DFT results

crystal; system; method; electron POP scattering rate at 900 K (undoped crystal) [per ps]; Seebeck coefficient calculated with AMSET at 900 K and an electron concentration of 10¹⁹ cm⁻³ [uV/K]
alpha-GeTe; temperature: 900, bands: hse06, carriers: electrons, doping: 19; AMSET without the carriers' screening of phonons (r2SCAN's bands fitted to HSE06's, with spin-orbit coupling); 50.4; -384